Simulation summary

Formula & Case & Method & Remark & ΔE$_{vac}$ relative to the adsorbate-free surface [eV] \\
\hline
aminated (001) surface of monoclinic HfO$_2$ with 3.8 bridging NH$_2$ and 3.8 bridging OH groups per nm² & reacted CO2 (turned into CH2NO2 (with NH2 from the slab, on Hf)), areal coverage of 0.95 per square nanometer & r2SCAN on r2SCAN+rVV10 geometries & the surface is metastable, as it has a lower form; other products may be lower & -0.23 \\
fluorinated (101) surface of anatase TiO$_2$ carrying 5.2 terminal (singly bonded) and 5.2 bridging F per nm² & intact adsorbed HCOOH, areal coverage of 0.86 per square nanometer & r2SCAN on r2SCAN+rVV10 geometries & - & -0.72 \\
bare α-Al2O3(1-102) & reacted SiMe3Cl (split into C3H9Si (on O) and Cl (on Al)), coverage 0.82 per nm² & r2SCAN on r2SCAN+rVV10 geometries & other products may be lower & -0.04 \\
Si(100)-(2×1) with one OH and one H coadsorbed on each dimer in a non-alternating arrangement along the row & reacted Mo(NtBu)2(NMe2)2 (turned into C12H31MoN4 (with H from the slab, on O)), areal coverage of 0.42 per square nanometer & r2SCAN on r2SCAN+rVV10 geometries & the surface is metastable, as it has a lower form; other products may be lower & -0.44 \\